Computed values

- YSc3In2N6 (Cm), -2.25% uniaxial strain along [100], other dimensions held: GGA-PBE energy difference ΔE with respect to the unstrained lattice 6.090 meV atom⁻¹, uniaxial stress (tension positive) -6.930 GPa
- SnGe5 (C2/m, monoclinic), (001) in-plane biaxial strain of +1%: GGA-PBE energy difference ΔE with respect to the unstrained lattice 1.554 meV atom⁻¹, mean biaxial stress (tension positive) 1.049 GPa
- Ni3Cu3Sn2 (Pmm2, orthorhombic), +3% biaxial strain in (100), no Poisson relaxation: PET-OMat-S (machine-learned potential) energy difference ΔE with respect to the unstrained lattice 20.73 meV atom⁻¹, mean biaxial stress (tension positive) 7.407 GPa
- ordered In0.5Ga0.5Se0.25Te0.75 (Fmm2, orthorhombic), +3% biaxial strain in (100), no Poisson relaxation: MACE-MPA-0 (machine-learned potential) energy difference ΔE with respect to the unstrained lattice 5.459 meV atom⁻¹, mean biaxial stress (tension positive) 0.776 GPa
- SnSi3O8 (C2), +3% uniaxial strain along [010], other dimensions held: GGA-PBEsol energy difference ΔE with respect to the unstrained lattice 0.839 meV atom⁻¹, uniaxial stress (tension positive) 0.864 GPa
- Li2Si2O5 (Ccc2, orthorhombic), +3% biaxial strain in (001), no Poisson relaxation: PET-MAD-S 1.6 (machine-learned potential) energy difference ΔE with respect to the unstrained lattice 12.44 meV atom⁻¹, mean biaxial stress (tension positive) 5.523 GPa
- ordered K0.5Rb1.5NiO2 (Amm2, orthorhombic), (001) in-plane biaxial strain of -2.4%: r²SCAN (remark: doubtful: it includes the strain energy of another functional's geometry) energy difference ΔE with respect to the unstrained lattice -3.089 meV atom⁻¹
- SnGa4Se7 (Pc, monoclinic), +1% strain along the [001] axis, no transverse cell relaxation: GGA-PBEsol energy difference ΔE with respect to the unstrained lattice 0.334 meV atom⁻¹, uniaxial stress (tension positive) 0.536 GPa
- Ti2W3 (Fmmm, orthorhombic), (010) in-plane biaxial strain of -1.5%: EAM (force field) energy difference ΔE with respect to the unstrained lattice 9.802 meV atom⁻¹, mean biaxial stress (tension positive) -6.501 GPa
- chalcopyrite CuGaSe2 (I-42d, tetragonal), (001) in-plane biaxial strain of +1.5%: GGA-PBE energy difference ΔE with respect to the unstrained lattice 2.370 meV atom⁻¹, mean biaxial stress (tension positive) 1.109 GPa
- 2H-PbI2, (0001) in-plane biaxial strain of -0.75%: r²SCAN+D3(BJ) energy difference ΔE with respect to the unstrained lattice 0.432 meV atom⁻¹, mean biaxial stress (tension positive) -0.218 GPa
- ordered Ge0.25Si0.75O2 (C2, monoclinic), (100) in-plane biaxial strain of -2%: DFT-LDA energy difference ΔE with respect to the unstrained lattice 1.653 meV atom⁻¹, mean biaxial stress (tension positive) -0.840 GPa